Simulation summary

When MnFeNi6 (space group P4/mmm) is calculated with r2SCAN (remark: doubtful: it includes the strain energy of another functional's geometry), the E_f is -0.18 eV per atom.
We ran PET-OMAD-S (machine-learned potential) on Ag2Cu2SeTe (space group P4mm) and found that its E_f is 0.00 eV per atom.
When CdZn3SSe3 (space group R3m) is calculated with WC, the E_f is -0.66 eV per atom.
We ran LDA on Zr2TiSe6 (space group P-3m1) (remark: doubtful: it includes the strain energy of another functional's geometry) and found that its E_f is -1.03 eV per atom.
When WAl2 (space group I4/mmm) is calculated with PET-OMat-S (machine-learned potential), the E_f is 0.01 eV per atom.
We ran PET-OMat-S (machine-learned potential) on Mn2AuZn (space group P4/mmm) (remark: not the ground state) and found that its E_f is 0.01 eV per atom.
We ran PBE on GeTaCSn (space group P3m1) (remark: doubtful: it includes the strain energy of another functional's geometry) and found that its E_f is 0.54 eV per atom.
When Ba2AlTaO6 (space group P4/mmm) is calculated with PBEsol, the E_f is -3.11 eV per atom.